* trigonal Hf4Mo4B16H (space group P3m1): r2SCAN cell volume per atom 9.0 Å3/atom